DFT results

Formula & Space group & Theory & Remark & Formation energy [eV/atom] \\
\hline
VGeO4 & I41md & LDA & doubtful: it includes the strain energy of another functional's geometry & -2.3 \\
Ga$_{4}$AlPSb$_{4}$ & #44 & optPBE-vdW & doubtful: it includes the strain energy of another functional's geometry & -0.2 \\
CaVCrB$_{6}$ & #44 & OFR2 & - & -0.5 \\
Zr$_{4}$Pt$_{2}$Pd$_{2}$AlGa$_{3}$ & #44 & PET-OMAD-S (machine-learned potential) & - & -0.9 \\
BaW$_{2}$O$_{6}$ & #12 & PBEsol & - & -2.4 \\
LaRuSn$_{3}$ & #107 & LDA & doubtful: it includes the strain energy of another functional's geometry & -0.5 \\
Sc$_{3}$RhNi$_{2}$SiGe$_{2}$ & #38 & LDA & doubtful: it includes the strain energy of another functional's geometry & -0.9 \\
Ca2Pd3Ag & R-3m & HSE06 & doubtful: it includes the strain energy of another functional's geometry & -0.7 \\
Ti$_{2}$Ni$_{2}$Zn$_{3}$ & #166 & r2SCAN+rVV10 & - & -0.3 \\
Sc$_{3}$SiTe$_{2}$ & #12 & PET-OMat-S (machine-learned potential) & - & -1.1 \\
Ba$_{2}$Pt$_{2}$Ga$_{2}$SnPbGe$_{2}$ & #5 & LAK & doubtful: it includes the strain energy of another functional's geometry & -0.6 \\
Mg$_{4}$GaSn$_{5}$ & #123 & r2SCAN+rVV10 & - & 0.0 \\